| compound | case | theory | remark | result |
|---|---|---|---|---|
| bare TiN(100) surface | reaction Ru(EtCp)2 → C14H17Ru* + H* (by C-H scission, on the surface's metal atoms; Ru(EtCp)2 = bis(ethylcyclopentadienyl)ruthenium) at a full inhibitor layer of benzaldehyde (bound by benzaldehyde → benzaldehyde*; 2.2 per nm²), 1.78 nm² cell, gas at 10 Pa | transition-state theory on optB88-vdW//r2SCAN+rVV10 | not checked against measurements; from a constrained structure, not a true saddle; other bonds change too; with estimated vibrations | lg(k_rev/s⁻¹), T = 250 °C 11.1 |
| a-HfO₂ (6.7 OH/nm²) | reaction O-H* + Hf(NMe2)4 → O-Hf(NMe2)3* + HNMe2 (Hf(NMe2)4 = tetrakis(dimethylamido)hafnium) at a full inhibitor layer of imidazole (bound by imidazole + OH* → C3H3N2* + H2O; 3.3 per nm²), 1.19 nm² cell, gas at 10 Pa | transition-state theory on HSE06-D3(BJ)//r2SCAN+rVV10 | not checked against measurements; one patch of a glass that a learned potential made; with estimated vibrations | lg(k_rev/s⁻¹), T = 250 °C 12.1; log10 of the reaction probability at 250 °C 0.0 |
| W(110) (clean surface) | reaction MoO2Br2 → MoO2Br* + Br* at a full inhibitor layer of butanethiol (bound by BuSH → C4H9S* + ½ H2; 6.1 per nm²), 1.48 nm² cell, gas at 10 Pa | transition-state theory on optB88-vdW//r2SCAN+rVV10 | not checked against measurements; from a constrained structure, not a true saddle; the inhibitors move aside, over an unknown barrier; the top may be a constrained point on the way into the layer; with estimated vibrations | lg(k_rev/s⁻¹), T = 400 °C -5.4; log10 of the reaction probability at 400 °C -22.4 |
| Cu(111) (clean surface) | reaction HfCp(OMe)3 → Hf(C5H5)(OMe)2* + OMe* (HfCp(OMe)3 = (cyclopentadienyl)trimethoxohafnium) at a full inhibitor layer of acetylacetone (enol) (bound by Hacac → C5H7O2* + ½ H2; 2.7 per nm²), 1.48 nm² cell, gas at 10 Pa | transition-state theory on r2SCAN+rVV10 | not checked against measurements; a product has no bond to the surface, and might desorb; an unconfirmed saddle; the inhibitors move aside, over an unknown barrier; with estimated vibrations | lg(k_rev/s⁻¹), T = 250 °C 6.8 |
| amorphous SiO₂ with 4.1 × 10¹⁴ F atoms/cm² | reaction F* + Hf(MeCp)2Me(OMe) → OMe* + Hf(MeCp)2MeF (Hf(MeCp)2Me(OMe) = methoxo(methyl)bis(methylcyclopentadienyl)hafnium), 1.45 nm² cell, gas at 10 Pa | transition-state theory on optB88-vdW//r2SCAN+rVV10 | r2SCAN+rVV10 missed its lab check on sticking probabilities; a higher saddle may lie on the way; an unconfirmed saddle; from a constrained structure, not a true saddle; one patch of a glass that a learned potential made; the slab has a lower form | lg(k_rev/s⁻¹), T = 250 °C 3.4; log10 of the reaction probability at 250 °C -6.1 |
| bare Mo(110) | reaction Mo(CO)6 → Mo(CO)5* + CO* at a full inhibitor layer of hexafluoroacetylacetone (enol) (bound by Hhfac → C5HO2F6* + ½ H2; 2.6 per nm²), less one molecule per cell,, 1.54 nm² cell, gas at 10 Pa | transition-state theory on rev-vdW-DF2//r2SCAN+rVV10 | not checked against measurements; from a constrained structure, not a true saddle; the top may be a constrained point on the way into the layer; with estimated vibrations | lg(k_rev/s⁻¹), T = 250 °C -14.1; log10 of the reaction probability at 250 °C -4.3 |
| a-Al₂O₃ (7.2 OH/nm²) | reaction C8H11O3Si* + H2 → C8H12O3Si + H* at a full inhibitor layer of trimethoxy(phenyl)silane (bound by SiPh(OMe)3 + H* → SiC8H11O2* + CH4O; 1.8 per nm²), 1.11 nm² cell, gas at 10 Pa | transition-state theory on HSE06-D3(BJ)//r2SCAN+rVV10 | r2SCAN+rVV10 missed its lab check on layers' densities and losses; crowded by its periodic images; one patch of a glass that a learned potential made; other bonds change too; the slab has a lower form; with estimated vibrations | lg(k_rev/s⁻¹), T = 250 °C 9.4 |
| Ru(0001) (clean surface) | reaction Ru(tmm)(CO)3 → C7H5O3Ru* + H* (by C-H scission; Ru(tmm)(CO)3 = tricarbonyl(trimethylenemethane)ruthenium) at a full inhibitor layer of p-toluidine (bound by toluidine → C7H8N* + ½ H2; 1.9 per nm²), 1.57 nm² cell, gas at 10 Pa | transition-state theory on optB88-vdW//r2SCAN+rVV10 | not checked against measurements; no path to this product was searched; the inhibitors move aside, over an unknown barrier; with estimated vibrations | lg(k_rev/s⁻¹), T = 250 °C -12.1 |